## the reaction CH2C(O)CHCCH* → CH2CCHCCH* + O* on Al/Ir-terminated IrAl(110) precovered with 11.7 Al per nm², 1.02 nm² cell
r2SCAN+rVV10//rev-vdW-DF2 results
remark: the same calculation in rev-vdW-DF2 missed its lab check on clean surfaces' barriers
E_TS(covered) − E_TS(clean), both relative to the gas phase: -0.68 eV

## amorphous multicomponent oxide with In, Ga and Zn cations in a mole ratio of 1:2:1, Ga atom (neighbours O at 1.87, 1.90 and 1.92 Å; H at 1.57 Å; nearest metal Zn at 3.00 Å; 1.57 Å from the defect) at an O vacancy holding one H (charge +1; as H on metal; the missing O was bonded to 2 Ga and 1 Zn; nearest metals Ga at 1.6 Å, Zn at 2.6 Å, Ga at 2.7 Å, Ga at 2.9 Å and Ga at 3.1 Å)
DFT (r2SCAN) results
remark: such values missed their lab check; a learned potential made the glass
gallium-71 quadrupolar coupling C_Q: 28.7 MHz
quadrupolar asymmetry parameter η_Q: 0.72